DFT results

We ran PBEsol on N_{O} (3-fold site) in CaPt2AuO6 [C2/m] (1 in 18) and found that its near-Fermi-level density of states (DOS, window half-width ≈ 0.4 eV) is 0.239 states/eV per atom.

When Sb_{Sn} (next to 3 S and 3 Se) in Sn3PtS4Se4 [Pm] (1 in 6) is calculated with r²SCAN+D3(BJ), the unit-cell parameter a is 6.412 Å, the b-axis length is 3.713 Å, the unit cell dimension c is 12.06 Å, the average nearest-neighbor distance at the 6-coordinate dopant site is 2.680 Å and the per-atom volume change ΔV/V_0 is 0.896 %.

When the (110) surface of Ca3SnSe4 [P4/mmm] (8.8 Å film) is calculated with r²SCAN+SOC, the surface energy per unit area is 0.41 J m-2.

When C_{Se} in chalcopyrite AgGaSe2 [I-42d] (1 in 16) is calculated with HISS, the calculated largest energy gap near the Fermi level is 0.997 eV and the calculated ε(lowest unoccupied) − ε(highest occupied) is 0.866 eV. Measurements on undoped AgGaSe2 (chalcopyrite, I-42d) find a band gap of 1.83 eV (300 K).

When Fe4CoAl2 [R-3m] is calculated with PBEsol, the near-Fermi-level density of states (DOS, window half-width ≈ 0.2 eV) is 0.887 states/eV per atom, the spin polarization near E_F is 16.61 %, the G_H is 95.61 GPa, the E_VRH is 243.6 GPa, the stiffness matrix element C11 is 352.3 GPa and the stiffness matrix element C12 is 107.5 GPa.

When an Ag4Al(110) slab [I4/m] (9.0 Å film) is calculated with WC (remark: doubtful), the near-Fermi-level density of states (DOS, window half-width ≈ 0.2 eV) is 0.317 states/eV per atom.

When Si_{P} (next to 1 Al and 3 Ga) in GaAl2PAs2 [P3m1] (1 in 8) is calculated with r2SCAN, the unit-cell parameter a is 3.969 Å, the unit cell dimension c is 19.46 Å, the average nearest-neighbor distance at the 4-coordinate dopant site is 2.412 Å and the per-atom volume change ΔV/V_0 is 0.470 %.

When a KRh2As2(100) slab [I4/mmm] (7.9 Å film) is calculated with PBEsol, the near-Fermi-level density of states (DOS, window half-width ≈ 0.2 eV) is 0.693 states/eV per atom.

When the (100) surface of AgCu6 [Immm] (6.6 Å film) is calculated with LDA, the work function φ is 4.41 eV.

We ran HISS on neutral Ir_{Ti} in Ti2Ir9Ni [P4/mmm] (48-atom cell) and found that its near-Fermi-level density of states (DOS, window half-width ≈ 0.4 eV) is 0.541 states/eV per atom.

When a Gd2AgZn(110) slab [P4/mmm] (7.6 Å film) is calculated with HISS, the calculated bandgap energy is 0.00 eV.

When a SrCaMgAsSb(110) slab [Cmc2_1] (8.7 Å film) is calculated with HISS (remark: doubtful: it includes the strain energy of another functional's geometry), the surface energy per unit area is 0.91 J m-2.

When Hf2Ni2AlAs [I-42d] is calculated with r2SCAN, the formation enthalpy is -0.77 eV atom⁻¹.

When a FeTi2Si2(010) slab [C2/m] (7.5 Å film) is calculated with HSE06, the net spin moment is 0.49 μB/atom.

When a sheet of WSeTe [Pmmn] (2 layers) is calculated with HSE06, the calculated bandgap energy is 1.49 eV.

When an Ag2CdGeSe3Te(010) slab [Cm] (12.6 Å film) is calculated with HISS, the calculated bandgap energy is 1.98 eV.

We ran r²SCAN+D3(BJ) on ScIn2Se4 [R-3m] and found that its near-Fermi-level density of states (DOS, window half-width ≈ 0.2 eV) is 0.504 states/eV per atom.

When an AgCuIn2Bi2(110) slab [F222] (7.2 Å film) is calculated with r2SCAN, the work function φ is 4.20 eV.

When a Nb3Se4(0001) slab [P6_3/m] (8.6 Å film) is calculated with PBEsol, the near-Fermi-level density of states (DOS, window half-width ≈ 0.2 eV) is 0.869 states/eV per atom.

We ran r²SCAN-L on ZrTeHI [R3m] and found that its harmonic average of the effective mass of holes over crystal directions is 0.728 m_e.

We ran TM on MgMoSe4 [P2/c] and found that its near-Fermi-level density of states (DOS, window half-width ≈ 0.4 eV) is 0.410 states/eV per atom.

When Se_{P} (site 2 of 4) in In4GaP4Sb [Cm] (1 in 12) is calculated with r2SCAN, the ΔE_sub is 0.29 eV.

When the (010) surface of MgZnSe2 [Pmc21] (7.1 Å film) is calculated with HSE06, the calculated bandgap energy is 3.32 eV.

When neutral V_{Ge} (site 3 of 7) in SnGe7Se7Te [Pm] (32-atom cell, from the pure elements) is calculated with MACE-MPA-0 (machine-learned potential) (remark: doubtful: it includes the strain energy of another functional's geometry), the energy of formation is 0.66 eV.